First-principles data

r2SCAN+rVV10 gives one cobalt atom on an unsupported 1T-phase TiS₂ monolayer with one sulfur vacancy on the upper side (as-landed position, atom supplied from below) a Co Bader charge of 0.45 e, a local magnetic moment on the Co atom from Hirshfeld partitioning of 1.68 μB, a M_tot of 0.99 μB, a distance of closest approach between Co and S atoms of 2.12 Å and a distance of closest approach between Co and Ti atoms of 2.68 Å.

RPBE//rev-vdW-DF2 predicts that the elementary step Rh(C₂H₄)Cl₂* → RhCl₂* + C₂H₄* on RhAl(110) with mixed Al/Rh termination (remark: DFT didn't follow the whole path) has an Ea from the adsorbed reactant of 0.71 eV.

ωB97M-V//r2SCAN+rVV10 predicts that SiH₂Cl₂(ads) on a-InGaZnO₄, OH site density 6.9 /nm² (molecular adsorption, coverage 0.86 nm⁻²) (remark: not checked against measurements; one small patch, and a learned potential made the glass; the surface is metastable, as it has a lower form; at best metastable, as a reacted form is lower in r2SCAN+rVV10) has an adsorption energy, negative when adsorption is favourable of -1.08 eV.

RPBE//rev-vdW-DF2 predicts that the Langmuir–Hinshelwood step acac(a) + H₂O(a) → Hacac(a) + OH(a) over Ru(101̄1) (Hacac: acetylacetone (enol), acac: acetylacetonate) (remark: not checked against measurements) has an energy of reaction with all species adsorbed separately of 0.20 eV.

HSE06 on r2SCAN geometries predicts that a Zn atom (bonded to 5 O; to 4 O without the defect; 3.27 Å from the defect) at interstitial H (charge -1; as H on metal; nearest metals Zn at 1.6 Å, In at 2.3 Å, In at 2.5 Å, Zn at 2.8 Å and In at 3.1 Å) in amorphous In-Zn mixed oxide with a molar In-to-Zn ratio of 1:2 (remark: such values missed their lab check; a learned potential made the glass; the structure isn't a minimum in HSE06; usually not the lowest form at this charge; includes a lasting rearrangement of the glass) has a C_Q (e²qQ/h) of ⁶⁷Zn of 11.9 MHz.

HSE06 on r2SCAN geometries gives Se on N's site at the I2 stacking fault on (0001) in AlN [P63mc] (charge +1) (remark: not checked against measurements) a dopant segregation energy at the site closest to the fault plane, taken from the side of the polar fault with the lower dopant energy, negative values meaning segregation is favored of -0.072 eV.

r2SCAN predicts that Gd/Ge co-doped ZrO₂ (6.25/3.12 cat.%, antipolar o-phase, Pbca) with 1.56% of its O sites vacant for charge balance (cell and ions relaxed to zero stress, single Zr₂₉Gd₂GeO₆₃ SQS cell) (remark: not checked against measurements) has a ΔE relative to the polar Pca2_1 phase of -2.9 meV per formula unit.

r2SCAN on r2SCAN+rVV10 geometries gives one CO molecule in organosilicate glass (SiCOH) with CH2 as a quarter of its bridges (modelled as Si32C16O48H32) (at one cell's bottleneck, in a ring of 8 Si, 2 C and 6 O atoms, centred 2.13 Å from the nearest atom of the undisturbed glass, closest contact O to H 2.21 Å) (remark: not checked against measurements; the glass is a bond-switching model) an Ea for permeation (highest transition state on the easiest route through the glass vs. the free gas) of 1.03 eV and a diffusion energy barrier ΔE_diff (top of the easiest pathway through the glass, with the lowest-energy site as zero) of 1.13 eV.

rev-vdW-DF2 predicts that iridium (111) substrate carrying an adsorbed layer of atomic iodine (A = 1.03 nm²) has a work function for an areal density of 1.0 adsorbates per nm² of 5.18 eV, a mean net charge per adsorbate from Bader analysis, coverage 1.0 per nm² of 0.08 e, a work function for an areal density of 1.9 adsorbates per nm² of 4.78 eV, a mean net charge per adsorbate from Bader analysis, coverage 1.9 per nm² of 0.05 e, a work function for an areal density of 2.9 adsorbates per nm² of 4.50 eV and a mean net charge per adsorbate from Bader analysis, coverage 2.9 per nm² of 0.02 e.

HSE06 gives the fluorine–fluorine complex (F_{O}–F_{O}) in cubic yttria (most stable geometry for each charge state) (remark: not checked against measurements) a defect relaxation volume for q = 0 of 5.6 Å3, a lowest (most negative or least positive) strain derivative of the formation energy among defect orientations, (001) biaxial tension, q = 0 of -67 meV/%, a maximum dE_f/dε over defect orientations for biaxial tensile strain in the (001) plane, charge state 0 of -43 meV/%, a dE_f/dε for uniaxial stress ∥ [110] (ε > 0 in tension, q = 0, min. over orientations) of -35 meV/% and a strain sensitivity of the defect formation energy under [110] uniaxial tensile stress, signed maximum over orientations (q = 0) of -10 meV/%.

r2SCAN+rVV10 predicts that a freestanding HfO₂ membrane with (100) faces and 6 cation layers, derived from the antipolar orthorhombic Pbca polymorph (both surfaces with 2 × (2 F in place of one O) per 26 Å² cell each, indexed to a 10.0 Å × 5.2 Å × 5.0 Å cell) (remark: the same calculation in HSE06 missed its lab check; the k-mesh can miss a band edge) has an ionisation energy from the bulk band edge (mean of both faces) of 7.89 eV.

RPBE//rev-vdW-DF2 predicts that the Al(CH₃)₂F/Rh(211) adsorption system (remark: the same calculation in rev-vdW-DF2 missed its lab check on binding energies; some starts fell apart, so it may be short-lived) has a Gibbs free energy change on adsorption (harmonic) at 200 °C and 10 Pa of 0.02 eV, a Gibbs free energy change on adsorption (harmonic) at 300 °C and 10 Pa of 0.29 eV and a Gibbs free energy change on adsorption (harmonic) at 400 °C and 10 Pa of 0.55 eV.

r2SCAN+rVV10 gives the reaction OH(surface) + HF(g) → F(surface) + H2O(g) on hydroxylated anatase TiO₂ (001) surface, terminal OH density 4.7 nm⁻², following replacement of 0.8 OH nm⁻² by F (cell area 1.28 nm²) (remark: not checked against measurements) a ΔEr averaged over coverage from 0 to this value of -0.47 eV.

PBE0-D3(BJ)/SMD//B3LYP-D4 with no outer waters predicts that the aqueous conversion of [TiO(C2H6O7P2)(H2O)3] (distorted octahedral, singlet, ligand bound by 2 phosphoryl O, protonated at alcohol O and phosphoryl O ×2) to [Ti(C2H6O7P2)(OH)2(H2O)2] (octahedral, singlet, ligand bound by 2 phosphoryl O, protonated at alcohol O and phosphoryl O ×2) (balanced by liquid water; ligand, in any protonation state: 1-hydroxyethane-1,1-diphosphonate) (remark: not checked against measurements) has a Gibbs energy change under standard-state conditions at 25 °C of 7.7 kJ/mol.

harmonic transition-state theory on rev-vdW-DF2 predicts that the reaction AlCl3F* → AlCl3* + F* on Al-terminated γ-TiAl(110) (remark: this method missed its lab check on barriers) has a log10 of the rate constant of the forward reaction in s⁻¹ at 200 °C of 10.0, a log10 of the rate constant of the forward reaction in s⁻¹ at 300 °C of 10.5, a log10 of the rate constant of the forward reaction in s⁻¹ at 400 °C of 10.9 and a log10 of the reverse reaction rate per site in s⁻¹ at unit coverages and 300 °C of 10.1.

RPBE//rev-vdW-DF2 predicts that the reaction CH3NH* → CH3* + NH* on Si-terminated C49-TiSi2(021) (axes a < c < b) (remark: not checked against measurements) has an energy of reaction with all species adsorbed separately of -0.47 eV.

B2GP-PLYP-D3(BJ)//ωB97X-D3(BJ) gives the gas-phase dissociative ionization e⁻ + CoH(chd) → Co(chd) + H⁺ + 2 e⁻ (chd: 1,3-cyclohexadiene) (remark: not checked against measurements; spin-contaminated; a ground state's spin is unsure) a thermochemical reaction threshold ΔE(0 K) of 16.67 eV.

transition-state theory on r2SCAN+rVV10 gives the reaction Hf(NMe2)4 → C8H23HfN4* + H* (by C-H scission; Hf(NMe2)4 = tetrakis(dimethylamido)hafnium) at a full inhibitor layer of butylphosphonic acid (bound by BuPO3H2 → PC4H10O3* + ½ H2; 5.4 per nm²) on bare Cu(111) slab (1.48 nm² slab cell, gas phase at 10 Pa) (remark: not checked against measurements; a surface atom is drawn up, over an unknown barrier; from a constrained structure, not a true saddle; the final products' energy is unknown; with estimated vibrations) a base-10 logarithm of the per-site net rate in s⁻¹ at 150 °C, assuming no competing reactions of -46.5, a base-10 logarithm of the per-site net rate in s⁻¹ at 250 °C, assuming no competing reactions of -38.7 and a base-10 logarithm of the per-site net rate in s⁻¹ at 350 °C, assuming no competing reactions of -33.3.

LAK on r2SCAN geometries gives an In atom (neighbours O at 2.08, 2.10, 2.18 and 2.35 Å; H at 1.78 Å; nearest metal Zn at 3.07 Å; 1.78 Å from the defect) at an O vacancy holding one H (charge 0; as H on metal; the missing O was bonded to 2 In and 2 Zn; nearest metals In at 2.0 Å, Zn at 2.0 Å, In at 2.2 Å, Zn at 2.7 Å and Ga at 3.6 Å) in amorphous oxide with a metal composition of In:Ga:Zn = 5:1:6 (remark: not checked against measurements; a learned potential made the glass; the isotropic part lacks core polarization; this form is never the stable one in HSE06) a ¹¹⁵In isotropic hyperfine coupling constant of -130 MHz, a principal hyperfine parameter Aii of ¹¹⁵In (smallest in magnitude) of -113 MHz, an intermediate-magnitude principal value of the ¹¹⁵In hyperfine tensor of -136 MHz and a largest-magnitude principal value of the ¹¹⁵In hyperfine tensor of -141 MHz.

HSE06 on r2SCAN+rVV10 geometries predicts that a free-standing (110) film of 8 cation layers cut from monoclinic (P21/c) Hf0.5Zr0.5O2 (Hf and Zr in alternate planes, at -3% biaxial strain, bare) (remark: not checked against measurements; the k-mesh can miss a band edge) has an electron affinity from the bulk band edge for the surface with the higher vacuum level of 1.21 eV and a χ (bulk CBM, lower-E_vac side) of 1.16 eV.

HSE06 on r2SCAN geometries predicts that a Ga atom (bonded to 4 O; 3.52 Å from the defect) at interstitial H (charge -1; as a hydroxyl; nearest metals Zn at 2.5 Å, In at 2.7 Å, Ga at 2.8 Å, In at 2.8 Å and In at 3.0 Å) in amorphous In-Ga-Zn oxide (In:Ga:Zn = 1:3:2) (remark: such values missed their lab check; a learned potential made the glass; metals trap two of the electrons, and in HSE06 such forms are almost never as stable as charge +1; includes a lasting rearrangement of the glass) has a gallium-71 quadrupolar coupling C_Q of -11.7 MHz.

harmonic transition-state theory on optB88-vdW//rev-vdW-DF2 gives H atom transfer from adsorbed CH₂NH to the Al-terminated Al₃Ta(110) surface, leaving CH₂N* (remark: the same calculation in rev-vdW-DF2 missed its lab check on barriers) a log10 of the rate constant of the forward reaction in s⁻¹ at 200 °C of 1.3, a log10 of the rate constant of the forward reaction in s⁻¹ at 300 °C of 3.5, a log10 of the rate constant of the forward reaction in s⁻¹ at 400 °C of 5.0, a log10 of the reverse reaction rate per site in s⁻¹ at unit coverages and 300 °C of 3.2 and a log10 of the probability of reaction per surface impingement from the gas at 300 °C of -1.1.

ωB97M-V//ωB97X-D3(BJ) predicts that the gas-phase dissociative ionization e⁻ + NsBu2 → CH3CH2CHNCH(CH3)CH2CH3 + CH3⁺ + 2 e⁻ (parent molecule: di-sec-butylaminyl radical) (remark: not checked against measurements) has a thermochemical reaction threshold ΔE(0 K) of 10.56 eV.

r2SCAN-D4//ωB97X-D3(BJ) gives the gas-phase dissociative ionization e⁻ + GaCl2(NHtBu) → GaCl2 + NHtBu⁺ (rearranged) + 2 e⁻ (remark: not checked against measurements) a thermochemical reaction threshold ΔE(0 K) of 8.25 eV.